When the (11-20) face of magnesium monoxide (MgO) (P6_3mc) (8.1 Å film) is calculated with SCAN, the E_vac − E_VBM is 5.78 eV. In the lab, MgO (Fm-3m) shows an ionisation energy of 9.1 eV (UPS).

When Au4NbTa2Zr3 (Amm2) is calculated with hybrid DFT (HSE06), the volume is 18.9 A^3/atom.